We ran r2SCAN+rVV10 on Sr3Ca6Sn2GeS12 (P3m1) and found that its theoretical Eg is 1.10 eV. When α-silver antimony sulfide (C2/c) is calculated with r2SCAN+rVV10, the bulk modulus is 32 GPa. When hafnium germanate (HfGeO4) (I41/amd) (temperature: 300) is calculated with Boltzmann equation in PET-MAD, on a structure that the potential relaxed and DFT didn't, the mean LTC at 300 K (phonon Boltzmann equation, machine-learned force field) is 13.87 W/mK, the BTE-calculated κ_latt in the direction of easiest heat flow at 300 K (ML interatomic potential) is 16.55 W/mK, the smallest eigenvalue of κ_lat (ML potential, phonon BTE, T = 300 K) is 12.53 W/mK, the max-to-min anisotropy ratio of the phonon thermal conductivity at 300 K from BTE calculations with a machine-learned force field is 1.32, the average isotopically pure lattice thermal conductivity at 300 K (BTE, machine-learning potential) is 13.99 W/mK and the mean relative phonon linewidth at 300 K (BTE, machine-learning potential) is 1.30 %. We ran DFT (PBEsol) on the BaMgBe4 (0001) surface (P6/mmm) and found that its electron work function is 1.84 eV. We ran r2SCAN meta-GGA on Mg6B11N2 (R-3m) and found that its enthalpy of formation is -0.29 eV atom⁻¹. We ran r2SCAN meta-GGA on BeAlB4 (Cmcm) and found that its second-highest principal plasma energy divided by the highest is 0.82, its solar absorptivity of a planar surface is 46 %, its light transmittance τv of a layer of thickness 10 nm under daylight illumination is 31 %, its plasmonic figure of merit −ε′/ε″ at 633 nm is 0.00, its reflectivity at 633 nm is 43 % and its reflectivity difference ΔR between polarisations at λ = 633 nm is 24 points. We ran r2SCAN meta-GGA on the MgNiO2 (10-14) surface (R-3m) and found that its IP is 4.59 eV. We ran phonons at Γ and the response to a field (r2SCAN+rVV10) on Cu2HfSe3 (C2/m) (temperature: 600, bands: hse06, carriers: holes, doping: 19) and found that its static relative permittivity supplied to AMSET is 14.4 and its effective polar optical phonon energy ħω_po is 23 meV. We ran r2SCAN meta-GGA on the AuSiAs (11-20) surface (R3m) and found that its surface energy per unit area is 0.71 J m⁻². We ran Boltzmann equation in the hybrid HSE06, with Pt's mass set to 106.4 on CuPtO2 (Pmna) (temperature: 300, mass of: Pt, mass: 106.4) (remark: without scattering by spins) and found that its lattice thermal conductivity along the b axis at 300 K from the Boltzmann transport equation in HSE06 with the atomic mass of one element changed is 61.59 W/mK and its lattice thermal conductivity along the c axis at 300 K (BTE, HSE06) with the atomic mass of one element altered is 68.68 W/mK. We ran r2SCAN meta-GGA on TiNiB (Cmcm) and found that its theoretical Eg is 0.00 eV. We ran isotropic Eliashberg theory in r2SCAN on Sc8O7N (Fm-3m) and found that its Tc (isotropic Migdal–Eliashberg) is 3.8 K. When yttrium titanium tantalate (YTiTaO6) (Cm) is calculated with r2SCANh, the theoretical Eg (direct) is 5.04 eV, the theoretical E_gap with SO coupling is 5.03 eV, the theoretical density is 5.94 g/cm³ and the energy relative to competing phases is 23 meV per atom. We ran r2SCAN+rVV10 on RhPS (R3) and found that its enthalpy of formation is -0.88 eV atom⁻¹. We ran r2SCAN meta-GGA on ZnSiS3 (P42/mnm) and found that its bulk modulus is 34 GPa. We ran r2SCAN+rVV10 on RbCu2TaTe4 (Ama2) and found that its average volume per atom is 30.9 Å^3/atom. We ran DFT-LDA on the (001) surface of Au2Be (I4/mmm) and found that its electron work function is 5.40 eV. When Cu2Ag2Sn (P21/m) is calculated with r2SCAN+rVV10, the a-axis plasma frequency is 6.86 eV, the ωp,b is 7.99 eV, the intraband plasma frequency for c-axis polarisation is 6.30 eV and the maximum directional plasma frequency ωp,max is 7.99 eV. When germanium monosulfide (GeS) (Cmcm) (gap: HSE06, wavelength: 589, thickness: 500) is calculated with r2SCAN+D4, the theoretical Kane energy parameter of the lowest vertical band-to-band transition is 1.96 eV. We ran r2SCAN+rVV10 on the TaPo2Te3 (041) surface (Cmcm) and found that its electron work function is 4.36 eV. We ran r2SCAN meta-GGA on LiBaYCd3Sb4 (P21/m) and found that its enthalpy of formation is -0.74 eV atom⁻¹. We ran PBEsol, with the gap widened to HSE06's on Cd2ZnSe2S (Cmc21) and found that its optical dielectric constant ε∞ with the gap opened to match HSE06 is 5.8 and its total (electronic + ionic) dielectric constant with the gap shifted to that of HSE06 is 9.3. We ran r2SCAN+rVV10 on CsAgSiTe3 (P213) (temperature: 300) and found that its r2SCAN-BTE phonon thermal conductivity at 300 K, maximised over all directions is 0.20 W/mK, its directionally averaged lattice thermal conductivity κl at 300 K for a monoisotopic composition (Peierls–Boltzmann equation, r2SCAN) is 0.20 W/mK, its four-phonon (4ph) share of scattering among the phonons responsible for heat transport at 300 K from the Peierls–Boltzmann equation in r2SCAN is 13.8 %, its phonon mean free path at which the normalized cumulative κL reaches 0.5 (BTE with r2SCAN, T = 300 K) is 13.2 nm, its κ_lat along the a axis at 300 K from the phonon Boltzmann equation in r2SCAN is 0.20 W/mK and its κL along b at 300 K (r2SCAN, phonon BTE) is 0.20 W/mK. We ran r2SCAN+rVV10 on ZnGaNOF6 (Pnma) and found that its theoretical Eg is 2.41 eV.